Computed values

amorphous H40C35Si25 at 2.067 g/cm³
functional: DFT-r2SCAN
remark: a learned potential made the glass
static dielectric constant ε0: 6.66

amorphous Si58Mg27Zr15 oxide
functional: r2SCAN with HSE06's shift
remark: a learned potential made the glass
computed E_Tauc: 6.13 eV
optical constant n at 633 nm: 1.647

glassy (Ti0.88Zr0.12)O2
functional: r2SCAN with HSE06's shift
remark: a learned potential made the glass
computed E_Tauc: 4.08 eV
optical constant n at 633 nm: 2.387

glassy Si17.2B12.1P5.2O65.5
functional: DFT-r2SCAN
remark: a learned potential made the glass
static dielectric constant ε0: 3.98

glassy Zn28.8Ga16.9O54.2
functional: r2SCAN+rVV10
remark: a learned potential made the glass
density (d): 5.289 g cm⁻³
elastic modulus (E): 89.6 GPa
mean cation coordination number: 4.21
average nearest-neighbor bond length: 1.940 Å
formation energy: -1.73 eV per atom

amorphous Si60Al25Ca15 oxynitride with 33% N
functional: r2SCAN with HSE06's shift
remark: a learned potential made the glass
computed E_Tauc: 5.41 eV
optical constant n at 633 nm: 1.738

glassy SiN0.667 (2.467 g/cm3)
functional: DFT-r2SCAN
remark: a learned potential made the glass
static dielectric constant ε0: 11.6

glassy Al22.6Hf14.5O62.9
functional: r2SCAN+rVV10
remark: a learned potential made the glass
density (d): 6.095 g cm⁻³
elastic modulus (E): 158 GPa
mean cation coordination number: 5.28
average nearest-neighbor bond length: 1.946 Å
formation energy: -3.43 eV per atom